Simulation summary

At the r2SCAN+rVV10 level, the reaction O-H* + HfCl4 → O-HfCl3* + HCl (first ligand exchange) on α-quartz SiO2(0001) with 9.7 geminal silanols per nm² (1.44 nm² cell) (remark: not checked against measurements) shows an adsorption energy before reaction (negative if bound) of -1.20 eV, an energy of reaction between isolated reactants and isolated products of -0.32 eV, a reaction energy for the lowest-energy site found, between separated reactants and separated products of -0.64 eV, a reaction energy from separated reactants to adsorbed products, before desorption of -0.76 eV and a desorption energy of the gaseous product of 0.44 eV. At the ωB97M-V//r2SCAN+rVV10 level, the reaction SiHCl(g) + H* → SiH2Cl* (insertion in a surface bond) at a surface Si atom on hydrogen-passivated silicon (001) surface with 2×1 periodicity (2.36 nm² cell) (remark: not checked against measurements) shows an adsorption energy before reaction (negative if bound) of -0.72 eV and an overall reaction energy, from the separated reactants to the product of -2.24 eV.